* Hf₂TiNi (P4mm): WC average DOS within approximately ±0.2 eV of the Fermi level 0.955 states/eV per atom, average band velocity magnitude at E_F 2.646 10⁵ m/s
* Ni2PdZn3 (P4/mmm), on the lattice of Rh2PdZn3: optPBE-vdW average DOS within approximately ±0.2 eV of the Fermi level 0.554 states/eV per atom
* NiAs-type scandium monotelluride, +1.5% uniaxial strain parallel to [112̄0]: r2SCAN+SOC average DOS within approximately ±0.2 eV of the Fermi level 0.787 states/eV per atom, elastic strain energy 1.391 meV atom⁻¹, σ_uniaxial (tensile > 0) 0.898 GPa
* RhCo₇ (Fm3̄m), same cell size and shape as RhCu₇: r2SCAN average DOS within approximately ±0.2 eV of the Fermi level 0.723 states/eV per atom, spin polarization near the Fermi level -60.83 %, largest local spin magnetic moment μ_spin 2.030 Bohr magnetons
* WTi₂TaC₄ (R3m), same cell size and shape as WTi₂VC₄: r2SCAN average DOS within approximately ±0.2 eV of the Fermi level 0.299 states/eV per atom
* Ba₂Au₂In (Immm): OFR2 average DOS within approximately ±0.2 eV of the Fermi level 0.672 states/eV per atom
* CaAgSn3 (I4mm), on the lattice of BaAgSn3: AM05+U+SOC average DOS within approximately ±0.2 eV of the Fermi level 0.374 states/eV per atom
* NiPd₂Zn (Fm3̄m), same cell size and shape as NiAu₂Zn: HISS average DOS within approximately ±0.2 eV of the Fermi level 0.612 states/eV per atom, spin polarization near the Fermi level -81.21 %, largest local spin magnetic moment μ_spin 1.121 Bohr magnetons